When YPtGa4 (Cmcm) is calculated with r2SCAN, the formation energy is -0.7 eV per atom. We ran r2SCAN on cubic double perovskite Ba2YIrO6 and found that its density is 7.42 g/cm³, its energy above competing phases is -68 meV/atom, its cohesive energy is 5.87 eV/atom and its states at Fermi level is 0.30 per eV per atom.